First-principles data

Crystal & Space group & Functional & Remark & Mixing energy relative to Pb2SnS3 and Cd2SnS3 in the P21/m structure [meV/atom] \\
\hline
CdPbSnS3 & Pm & DFT (PBEsol) & doubtful: it includes the strain energy of another functional's geometry & 32.52 \\